Computed values

- OH-terminated amorphous SiO2 (4.1 OH nm⁻²), bis(cyclopentadienyl)dimethylhafnium adsorbed on a full inhibitor layer of acetic acid (bound by AcOH + OH* → C2H3O2* + H2O; 3.4 per nm²), less one molecule per cell,, cell footprint 1.45 nm², gas pressure set to 10 Pa: transition-state theory on ωB97M-V//r2SCAN+rVV10 (remark: not checked against measurements; one patch of a glass that a learned potential made; the slab has a lower form; with estimated vibrations) log10 of the equilibrium fractional coverage of the molecular (non-dissociated) precursor state at 250 °C, ignoring its reactions -6.3
- bare Ru(0001), tetrakis(dimethylamido)hafnium adsorbed on a full inhibitor layer of pivalic acid (bound by tBuCOOH → C5H9O2* + ½ H2; 3.8 per nm²), less one molecule per cell,, 1.57 nm² cell, gas at 10 Pa: transition-state theory on r2SCAN+rVV10 (remark: not checked against measurements; with estimated vibrations) log10 of the equilibrium fractional coverage of the molecular (non-dissociated) precursor state at 250 °C, ignoring its reactions -4.7
- W(110) (clean surface), ZrCl4 adsorbed on a full inhibitor layer of butanethiol (bound by BuSH → C4H9* + S* + ½ H2; 2.7 per nm²), cell footprint 1.48 nm², gas pressure set to 10 Pa: transition-state theory on r2SCAN+rVV10 (remark: not checked against measurements; with estimated vibrations) log10 of the equilibrium fractional coverage of the molecular (non-dissociated) precursor state at 250 °C, ignoring its reactions -5.6
- OH-terminated amorphous Al2O3 (7.2 OH nm⁻²), MoO2Cl2 adsorbed on a full inhibitor layer of methanesulfonic acid (bound by MeSO3H + OH* → CH3SO3* + H2O; 3.6 per nm²), less one molecule per cell,, cell footprint 1.11 nm², gas pressure set to 10 Pa: transition-state theory on r2SCAN+rVV10 (remark: not checked against measurements; one patch of a glass that a learned potential made; the slab has a lower form; with estimated vibrations) log10 of the equilibrium fractional coverage of the molecular (non-dissociated) precursor state at 400 °C, ignoring its reactions -3.9
- amorphous Si3N4 surface with 4.3 NH2 nm⁻² and 4.3 NH nm⁻², MoCl5 adsorbed on a full inhibitor layer of benzotriazole (bound by benzotriazole + NH2* → C6H4N3* + NH3; 3.4 per nm²), cell footprint 1.16 nm², gas pressure set to 10 Pa: transition-state theory on HSE06-D3(BJ)//r2SCAN+rVV10 (remark: not checked against measurements; one patch of a glass that a learned potential made; the slab has a lower form; with estimated vibrations) log10 of the equilibrium fractional coverage of the molecular (non-dissociated) precursor state at 400 °C, ignoring its reactions -7.3